Cu2Co2N [P4/mmm]; PBE; unit cell dimension a 3.865 Å; lattice parameter c 3.679 Å; ρ 7.823 g/cc; ⟨d_NN⟩ 2.043 Å; avg. distance from Cu to its 2 NNs 1.933 Å
InGaSSe, atomically thin sheet, untwisted bilayer, S facing a hollow of the other layer; HSE06@PBE; computed minimum direct energy gap 1.984 eV
K2TaNbO6 [R3m, #160]; PBE; formation energy per atom -2.62 eV/atom
InS, atomically thin sheet, parallel bilayer, S-on-S stacking; PBE+D3(BJ); conduction band minimum below the vacuum level 4.66 eV
Zr6AlSn [Pm-3, #200]; PBEsol; atomic volume 21.1 Å^3/atom
In2Al2As3Sb [C2, #5]; PET-MAD-S 1.6 (machine-learned potential); bulk modulus B 58 GPa
Ga2SeS, atomically thin sheet; LDA; formation energy per atom -0.63 eV/atom
Fe2PtB3 [Cmcm, #63]; r²SCAN (remark: not the ground state; doubtful: the average over energy may be far from the value at the Fermi level itself, and can even change the other way); density of states N(E) averaged over approximately E_F ± 0.4 eV 0.491 states/eV per atom; degree of spin polarisation around E_F -37.57 %
Li2VSe2 [Fmm2, #42]; PBE; magnetic moment per atom 0.59 μB/atom
CsRbAu2Te2 [P2/m, #10], (2,2) superlattice; PBEsol (remark: doubtful); harmonic mean of the directional hole effective masses 0.606 m0
Ta2Nb2AsP3 [Cm], 1 + 1 superlattice; MACE-MPA-0 (machine-learned potential); Hill-averaged shear modulus G_H 117.8 GPa; Young's modulus (Voigt–Reuss–Hill average) 297.2 GPa; highest phonon frequency at q = 0 for the cell used in the calculation 325.5 cm-1; VRH Poisson's ratio 0.262; longitudinal wave speed c_L in a polycrystal 6.262 km/s; transverse elastic wave velocity in the polycrystal 3.559 km/s
SnPtSSeTe2 [P3m1], 2 + 2 superlattice; r²SCAN; density of states N(E) averaged over approximately E_F ± 0.4 eV 0.335 states/eV per atom
TiS2, sheet, two layers, parallel, S over Ti; vdW-DF2; computed E_g 0.23 eV
Ni2Pt2GeSi3 [Pm, #6], (2,2) superlattice; PBEsol; formation energy per atom -0.59 eV/atom
InGa2AlAs2P2 [Pm, #6], (1,1) superlattice; PBEsol; avg. distance from As to its 4 NNs 2.481 Å; avg. distance from P to its 4 NNs 2.429 Å
Nb2W4IrPt [Pm]; PET-OMat-S (machine-learned potential); Hill-averaged shear modulus G_H 106.2 GPa; Young's modulus (Voigt–Reuss–Hill average) 280.4 GPa; highest phonon frequency at q = 0 for the cell used in the calculation 298.2 cm-1; VRH Poisson's ratio 0.321; longitudinal wave speed c_L in a polycrystal 4.930 km/s; transverse elastic wave velocity in the polycrystal 2.532 km/s